Computed values

Calculations on a zirconium substitutional on carbon in 4H-SiC (4H lattice with 1·10²⁰ cm⁻³ Zr_C(k) centers, off-site geometry, +1 charge state, 1 unpaired electron each, ignoring phonon scattering by electrons and holes, average over x, y and z) with PBEsol (partly with r2SCAN force constants) + T-matrix and Boltzmann transport (remark: the same calculation in r2SCAN missed its lab check on dopants that give free carriers; the defect's scattering is probably a little low; leaves out scattering by the defect's spin or reorientation; from a small supercell, whose images affect the defect strongly) yield a lattice thermal conductivity at 300 K (free paths limited by boundaries to 20 nm) of 19.1 W/(m K), a lattice thermal conductivity at 300 K (free paths limited by boundaries to 100 nm) of 33.3 W/(m K) and a lattice thermal conductivity at 300 K (free paths limited by boundaries to 1000 nm) of 52.9 W/(m K). Calculations on the dissociation step *Al(CH3)3 → *Al(CH3)2 + *CH3 on the (110) facet of NiAl terminated by both Al and Ni with rev-vdW-DF2 (remark: this method missed its lab check) yield an activation barrier from the adsorbed reactant of 0.13 eV and an energy of the transition state relative to the gas-phase reactant of -0.78 eV. With ωB97M-V/SMD//B3LYP-D4, we obtain for the oxidation of the Ge–Ge bond in the germanium cluster model GeH(OH)2–GeH3 by HO2⁻ in aqueous solution (3 additional explicit water molecules, 1 M etchant, stepwise oxidation) (remark: this method missed its lab check) a Gibbs energy of the reactant complex relative to the separated reactants (25 °C) of 9.7 kJ/mol, a Gibbs energy of the first transition state relative to the separated reactants (Ge-O forms, 25 °C) of 27.9 kJ/mol, a Gibbs energy of the intermediate relative to the separated reactants (adduct, 25 °C) of 17.0 kJ/mol and a Gibbs energy of the product complex relative to the separated reactants (25 °C) of -366.0 kJ/mol. Calculations on a free-standing (011) film of 8 cation layers cut from polar orthorhombic (Pca21) HfO2 (polar axis c, at -1.5% biaxial strain, with 1 × (OH⁻ added on the positive face and H⁺ added on the negative face) per 36 Å² cell) with HSE06 on r2SCAN+rVV10 geometries (remark: not checked against measurements; rough, as the bare film leaves this phase) yield an energy change from the bare film (per pair of charges put on the faces, taking up H2O, negative if favorable) of -0.733 eV. With r²SCAN, we obtain for an In atom (with a share of the trapped electrons; neighbours O at 2.18, 2.27, 2.27, 2.30 and 2.37 Å; nearest metal In at 3.07 Å; 2.76 Å from the defect) at interstitial H (charge -1; as a hydroxyl; nearest metals Ga at 2.5 Å, Ga at 2.6 Å, In at 2.8 Å, Ga at 3.1 Å and Ga at 3.1 Å) in amorphous In-Ga-Zn oxide (In:Ga:Zn = 2:1:1) (remark: such values missed their lab check, which had only other elements; a learned potential made the glass; it may ionize in a larger cell; metals trap two of the electrons, and in HSE06 such forms are almost never as stable as charge +1; includes a lasting rearrangement of the glass) a quadrupole coupling C_Q of ¹¹⁵In of -168 MHz and a field-gradient asymmetry η of 0.24. Calculations on near-interfacial interstitial H in a stack of nitrided SiO2 on the polar faces of 4H-SiC (4.9 Å into the 4H-SiC from interface 1, the Si face, (0001), of 4H-SiC against nitrided SiO2, bonded to 1 C + 1 Si at charge +1, bonded to 4 Si at charge -1) with TASK (remark: one site in one model; a metastable level in HSE06; the same calculation in HSE06 missed its lab check) yield a transition level above valence band of 4H-SiC (+1/0) of 2.19 eV. Calculations on an O atom (bonded to 2 Ga and 1 Zn; to 2 Ga without the defect; 3.22 Å from the defect) at an O vacancy holding two H (charge 0; as two H on metals; the missing O was bonded to 2 Ga and 2 Zn; nearest metals Ga at 1.9 Å, Zn at 2.3 Å, Zn at 2.7 Å, Zn at 3.0 Å and Ga at 3.0 Å) in amorphous Ga-Zn-O with Ga:Zn = 1:1 with LAK on r2SCAN geometries (remark: such values missed their lab check; a learned potential made the glass) yield a quadrupole coupling C_Q of ¹⁷O of 4.88 MHz. Calculations on the gas-phase reaction P(nPr)Cl2 → PCl2 + nPr with a collision-limit estimate on ωB97M-V//PBE0-D3(BJ) (remark: not checked against measurements) yield a log10 of an upper bound on the high-pressure rate constant in s⁻¹ (200 °C) of -12.3, a log10 of an upper bound on the high-pressure rate constant in s⁻¹ (300 °C) of -6.7 and a log10 of an upper bound on the high-pressure rate constant in s⁻¹ (400 °C) of -2.8. Calculations on a platinum substitutional on aluminum in alpha-Al2O3 (space group R-3c) with DD-RSH-CAM yield a distance from the Pt atom to its nearest neighbour, O (charge 0) of 1.99 Å, a displacement of the Pt atom from the lattice site (charge 0) of 0.03 Å, a distance from the Pt atom to its nearest neighbour, O (charge -1) of 2.09 Å, a displacement of the Pt atom from the lattice site (charge -1) of 0.08 Å, a distance from the Pt atom to its nearest neighbour, O (charge -2) of 2.00 Å and a displacement of the Pt atom from the lattice site (charge -2) of 0.69 Å. With GGA-PBEsol, we obtain for the band of the rock of CH3 bonded to C (mixed with the C-C stretch of CH3 bonded to C; one mode per cell) at the reacting site after the step EtSH → SEt* + H* (EtSH dissociates at a bond to H) on uncovered (111) face of copper (0.9 nm² supercell) (remark: such values missed their lab check in r2SCAN+rVV10; the product may have lower forms) a harmonic wavenumber of 941 cm-1. With HSE06 on r2SCAN geometries, we obtain for a Zn atom (bonded to 4 O; to 5 O without the defect; 3.59 Å from the defect) at interstitial H (charge -1; as a hydroxyl; nearest metals Zn at 2.4 Å, Zn at 2.4 Å, Zn at 2.5 Å, In at 2.7 Å and In at 3.0 Å) in amorphous In-Zn-O with In:Zn = 1:1 (remark: such values missed their lab check; a learned potential made the glass; it may ionize in a larger cell; metals trap two of the electrons, and in HSE06 such forms are almost never as stable as charge +1; the sign means little, as η is near 1) a quadrupole coupling C_Q of ⁶⁷Zn of -21.0 MHz. With optB88-vdW//rev-vdW-DF2, we obtain for the surface reaction SiH3N(CH3)2_ads → SiH2N(CH3)2_ads + H_ads on C54-type TiSi2(131) terminated by both Si and Ti atoms (axis convention a < b < c) (remark: not checked against measurements) a reaction energy (each species adsorbed separately) of -0.63 eV. Calculations on an O vacancy (charge +1; the missing O was bonded to 1 In and 2 Ga; nearest metals Ga at 1.7 Å, Ga at 1.7 Å, In at 2.6 Å, In at 3.6 Å and In at 3.9 Å) in amorphous In-Ga oxide (In:Ga = 1:1) with r²SCAN (remark: not checked against measurements; a learned potential made the glass; this form is never the stable one in HSE06) yield a standard deviation of the whole ESR pattern from In, Ga and H hyperfine splittings of 60.6 mT, a standard deviation of the whole ESR pattern from In, Ga and H hyperfine splittings (without the nucleus that adds most) of 29.2 mT and a participation ratio of the spin (as a share of a cell of about 180 atoms) of 0.043. Calculations on MoOCl4 adsorbed on Mo(110), with half a layer of O in threefold hollows (2×1) (coverage 0.89 per nm², intact) with r2SCAN+rVV10 (remark: partly dissociated, with a bond stretched by over 18%; at best metastable, as a reacted form is lower in r2SCAN+rVV10) yield a deformation energy of the surface of 0.31 eV, a deformation energy of the adsorbate of 3.85 eV, an interaction energy of the deformed adsorbate and surface of -7.57 eV, a nonlocal dispersion term of the adsorption energy of -0.74 eV, a zero-point energy change on adsorption of 0.00 eV and a highest harmonic wavenumber of the adsorbate of 526 cm-1. Calculations on a Zn atom (bonded to 4 O; 3.90 Å from the defect) at an O vacancy (charge 0; the missing O was bonded to 1 In and 3 Zn; nearest metals In at 1.5 Å, Zn at 1.8 Å, Zn at 1.9 Å, Zn at 2.6 Å and Zn at 3.0 Å) in amorphous In-Ga-Zn oxide (In:Ga:Zn = 5:1:6) with HSE06 on r2SCAN geometries (remark: such values missed their lab check; a learned potential made the glass) yield a quadrupole coupling C_Q of ⁶⁷Zn of 26.9 MHz. Calculations on the Ti-doped (10-11)[1-210] symmetric tilt GB in hcp Ru (1 solute atom per 0.66 nm²) with r²SCAN (remark: not checked against measurements) yield a free-surface segregation energy from a substitutional site in bulk Ru (negative if bound) (solute left where the cleavage finds it) of -0.21 eV.